Simulation summary

At the r2SCAN meta-GGA level, HfZrW4 [F-43m] shows a unit-cell parameter a of 7.608 Å, a mass per unit volume of 15.16 g/cm³, a mean NN distance of 2.844 Å and a mean W–neighbor distance (6 nearest neighbors) of 2.690 Å.
At the DFT (PBEsol) level, lithium incorporated on the copper sublattice in L12 PdCu3 [Pm-3m] (with 4.17% lithium) shows a unit-cell parameter a of 3.654 Å, a doped-site bond distance d_avg, averaged over the 12 nearest neighbours of 2.592 Å and a relative change in volume per atom of 0.029 %.
At the r2SCAN meta-GGA level, Ga4Al4ON7 [R3m] (middle pair) shows a unit-cell parameter a of 6.298 Å, a length of lattice vector c of 30.86 Å and a closest separation of the O atom pair of 4.380 Å.
At the r2SCAN meta-GGA level, manganese incorporated on the molybdenum sublattice in TaMo2 [I4/mmm] (1 of 18 replaced) shows a unit-cell parameter a of 3.179 Å, a length of lattice vector c of 9.604 Å, a doped-site bond distance d_avg, averaged over the 8 nearest neighbours of 2.717 Å and a relative change in volume per atom of -0.876 %.
At the r2SCAN meta-GGA level, lutetium incorporated on the silver sublattice in stannite-type Ag2ZnSnS4 (1 of 8 replaced) shows a unit-cell parameter a of 5.592 Å, a length of lattice vector c of 12.06 Å, a doped-site bond distance d_avg, averaged over the 4 nearest neighbours of 2.557 Å and a relative change in volume per atom of 2.812 %.
At the r2SCAN meta-GGA level, TaPd8 [I4/mmm] shows a unit-cell parameter a of 8.289 Å, a length of lattice vector c of 3.937 Å, a mass per unit volume of 12.67 g/cm³, a mean NN distance of 2.719 Å and a shortest nearest-neighbor distance of 2.709 Å.
At the r2SCAN meta-GGA level, carbon incorporated on the nitrogen sublattice in MgLa4N [P-1] (1 of 6 replaced) shows a unit-cell parameter a of 6.490 Å, a lattice parameter b of 7.140 Å, a length of lattice vector c of 8.472 Å, a doped-site bond distance d_avg, averaged over the 6 nearest neighbours of 2.606 Å and a relative change in volume per atom of 0.542 %.
According to r2SCAN meta-GGA, lithium incorporated on the niobium sublattice in Nb3Te [Pm-3n] (with 4.17% lithium) has a unit-cell parameter a of 5.264 Å, a doped-site bond distance d_avg, averaged over the 14 nearest neighbours of 3.057 Å and a relative change in volume per atom of -0.356 %.
At the r2SCAN meta-GGA level, Se substituting for N (site 1 of 7) in Al8N7P [Cm] (1 in 14) shows a unit-cell parameter a of 21.77 Å, a lattice parameter b of 3.248 Å, a length of lattice vector c of 5.658 Å, a doped-site bond distance d_avg, averaged over the 4 nearest neighbours of 2.346 Å and a relative change in volume per atom of 5.476 %.
According to r2SCAN meta-GGA, Sr2IrCoSi2 [P-4m2] has a unit-cell parameter a of 3.996 Å and a length of lattice vector c of 8.976 Å.
At the r2SCAN meta-GGA level, LaPd4Zn [Cmmm] shows a unit-cell parameter a of 5.551 Å, a lattice parameter b of 8.748 Å and a length of lattice vector c of 4.466 Å.
According to r2SCAN meta-GGA, Ca substituting for V in paramontroseite VO2 [Pnma] (1 in 8) has a unit-cell parameter a of 9.515 Å, a lattice parameter b of 3.046 Å, a length of lattice vector c of 4.901 Å, a doped-site bond distance d_avg, averaged over the 6 nearest neighbours of 2.282 Å and a relative change in volume per atom of 11.67 %.
According to r2SCAN meta-GGA, tin incorporated on the aluminum sublattice in Nb2AlC MAX phase [P6_3/mmc] (1 of 8 replaced) has a unit-cell parameter a of 3.117 Å, a length of lattice vector c of 13.98 Å, a doped-site bond distance d_avg, averaged over the 12 nearest neighbours of 3.015 Å and a relative change in volume per atom of 0.999 %.
At the DFT (PBEsol) level, manganese incorporated on the nickel sublattice in Zr4NiGa [I422] (1 of 4 replaced) shows a unit-cell parameter a of 6.649 Å, a length of lattice vector c of 5.082 Å, a doped-site bond distance d_avg, averaged over the 10 nearest neighbours of 2.755 Å and a relative change in volume per atom of 0.367 %.
At the HSE06 hybrid DFT level, MgHgTe2 [I-42d] shows a unit-cell parameter a of 6.499 Å, a length of lattice vector c of 13.08 Å, a mass per unit volume of 5.774 g/cm³, a mean NN distance of 2.809 Å and a shortest nearest-neighbor distance of 2.797 Å.
According to r2SCAN meta-GGA, Hf2Se3 [P2_1/m] has a unit-cell parameter a of 6.724 Å, a lattice parameter b of 3.765 Å, a length of lattice vector c of 9.440 Å, a mass per unit volume of 8.495 g/cm³, a mean NN distance of 2.666 Å and a β (conventional cell) of 103.7 deg.